DFT results

Crystal & Space group & Method & ν of the strongest IR band [1/cm] & Integrated intensity of the strongest infrared absorption band [km/mol] & Total IR intensity [km/mol] & Highest polar LO phonon frequency [1/cm] \\
\hline
Cd(OH)2 & Cm & DFT-r2SCAN & 3401 & 752 & 2587 & 3777 \\
Mn(AsF$_6$)$_2$ (manganese(II) hexafluoroarsenate) & I$\bar{4}$2d, #122 & r2SCAN+U and HSE06 & 595 & 791 & 3277 & 778 \\